Calculated properties

RPA (GPAW) predicts that atomic oxygen on the Re monolayer supported on Pd(111) has an O adsorption energy at 1/4 ML coverage of -3.41 eV and an adsorption energy of oxygen on increasing the coverage from 1/4 to 1/2 ML of -3.41 eV.
r2SCAN (our DFT code, free layers: 2, k points: 12, layers: 4) predicts that atomic oxygen on the Tc monolayer supported on Ir/Mo(110) at a strain of -3% has an O adsorption energy at 1/4 ML coverage of -6.12 eV.
PET-MAD (a learned potential) gives O/Ag(111) (ε = +2%) an O adsorption energy at 1/4 ML coverage of -1.54 eV, an adsorption energy of oxygen on increasing the coverage from 1/4 to 1/2 ML of -0.35 eV, an E_ads(O) from 1/2 to 1 ML of 0.99 eV and a ν(O–surface) at 1/4 ML coverage of 344 cm-1.
HSE06 (our DFT code, free layers: 4, k points: 12, layers: 7) gives the O/Al(1 ML)/Mo/Al(111) system subjected to +2% strain an O adsorption energy at 1/4 ML coverage of -4.26 eV and a ΔΦ at 1/4 ML of 0.04 eV.